Simulation summary

According to r2SCAN+rVV10, trimethyl(pyrrolidino)silane adsorbed on bare TiN(100) (molecular adsorbate, areal density 0.86 nm⁻²) has a shortest bond from adsorbate N to surface Ti of 2.62 Å, a largest change in Si-N bond length on adsorption of 0.056 Å and a largest change in C-N bond length on adsorption of 0.040 Å.